Simulation summary

Formula  Symmetry  Case  Functional  Remark  Result
Si3N4  P6_3/m, #176  (10-10) cleavage with H occupying interstitial sites on the fracture plane, beta-Si3N4 lattice, H sheet density of 4.53 per nm², i.e. 1 per 2D primitive cell, cell with no net charge, parted where the atomic layers are 1.24 Å apart, both halves ending in Si  DFT (r2SCAN)  the guest affects this cut only indirectly  maximum atomic moment m_max at a rigid cleavage opening of 0.25 Å 0.37 μB; maximum atomic moment m_max at a rigid cleavage opening of 0.45 Å 0.37 μB; maximum atomic moment m_max at a rigid cleavage opening of 0.65 Å 0.37 μB; maximum atomic moment m_max at a rigid cleavage opening of 0.9 Å 0.36 μB; maximum atomic moment m_max at a rigid cleavage opening of 1.4 Å 0.36 μB; maximum atomic moment m_max at a rigid cleavage opening of 2.2 Å 0.36 μB
β-Ga2O3  -  Cd atom occupying a Ga lattice site, 6-fold O-coordinated Ga site, mean distance 2.00 Å, total magnetic moment 2 μB for q = +1 and 1 μB for q = 0  DD-r2SCAN  the host also self-traps holes; such values missed their lab check  vertical transition energy for radiative hole capture, initial charge state 0 0.38 eV; vertical photoionization energy for hole emission from charge state +1 2.59 eV
alpha-cristobalite SiO2 (101) surface carrying 4.9 × 10¹⁴ single silanols/cm²  -  band of the Hf-O stretch of O bonded to Hf (one mode per cell) at the reacting site after the step O-HfCl3* + O → O-HfOCl2* + Cl (earlier: HfCl4 binds at O-H and loses Cl as HCl), lateral cell size 1.6 nm²  r2SCAN+rVV10  such values missed their lab check in r2SCAN+rVV10; the product may have lower forms  wave number (harmonic) 585 cm-1; harmonic frequency ω of the deuterated analog (D for H) 587 cm-1
protolytic elimination of HI from SiH2I2 + H2O2 to form SiH2IOOH in the gas phase  -  -  transition-state theory with Eckart tunneling on r2SCAN-D4//ωB97X-D3(BJ)  the same calculation in ωB97M-V missed its lab check on rates; part of the path wasn't followed, so the barrier may be higher  log₁₀ of the second-order rate constant (cm³ molecule⁻¹ s⁻¹) in the infinite-pressure limit at 100 °C -20.1; log₁₀ of the second-order rate constant (cm³ molecule⁻¹ s⁻¹) in the infinite-pressure limit at 200 °C -18.8; log₁₀ of the second-order rate constant (cm³ molecule⁻¹ s⁻¹) in the infinite-pressure limit at 300 °C -17.9; log₁₀ of the second-order rate constant (cm³ molecule⁻¹ s⁻¹) in the infinite-pressure limit at 400 °C -17.3